Simulation summary

At the HSE level, an Al–W defect pair (AlHf–WHf) in monoclinic hafnium dioxide (charge -1, spin 1, about C1 symmetry, nucleus: Hf with 7 O at 2.02 to 2.32 Å, 3.35 Å from the atom with the most spin) shows a net spin on the atom (in its Voronoi cell) of 0.004 electrons and a net d spin on the atom (in its PAW sphere) of 0.002 electrons. At the PBEsol on HSE06 geometries level, an Al–B defect pair (AlSi–BC) in 4H-carborundum (4H polytype, charge +1, spin 1/2, on the hexagonal site of Si and the quasi-cubic site of C, about Cs symmetry, nucleus: Si with 3 C at 1.87 to 1.90 Å and 1 B at 1.93 Å, 1.93 Å from the atom with the most spin) (remark: this charge is never the stable one; probably depends on the cell's size) shows a net spin on the atom (in its Voronoi cell) of 0.003 electrons. According to r²SCAN on HSE06 geometries, a Li atom occupying a Zr lattice site (LiZr) in monoclinic zirconium oxide (space group P2_1/c) (charge -2, spin 1/2, about C1 symmetry, nucleus: Zr with 7 O at 2.03 to 2.25 Å, 2.17 Å from the atom with the most spin) (remark: this charge is never the stable one) has a net spin on the atom (in its Voronoi cell) of -0.015 electrons. According to r²SCAN on HSE06 geometries, an In–Cr defect pair (In_Si–Cr_i) in elemental silicon-I (charge 0, spin 5/2, about C3v symmetry, nucleus: Si with 4 Si at 2.32 to 2.42 Å and 1 Cr at 2.50 Å, 2.5 Å from the atom with the most spin, mean of 3 alike) has a net spin on the atom (in its Voronoi cell) of 0.102 electrons. According to r²SCAN on HSE06 geometries, a Zn atom occupying a Sn lattice site (ZnSn) in rutile tin(IV) oxide (space group P4_2/mnm) (charge 0, spin 1, about C2v symmetry, nucleus: Sn with 6 O at 2.01 to 2.08 Å, 4.71 Å from the atom with the most spin, mean of 2 alike) (remark: a lower, rearranged state exists) has a net spin on the atom (in its Voronoi cell) of -0.001 electrons. According to r²SCAN on HSE06 geometries, an Y–H defect pair (Y_Zr–H_i) in HfZrO4 (hafnium zirconate) (space group Pc) (polar orthorhombic phase, Hf and Zr in alternate (001) planes, charge +1, spin 1/2, about C1 symmetry, nucleus: Y with 8 O at 2.14 to 3.02 Å and 1 H at 2.74 Å, part of the defect, 2.4 Å from the atom with the most spin) (remark: a lower, rearranged state exists) has a net spin on the atom (in its Voronoi cell) of -0.001 electrons.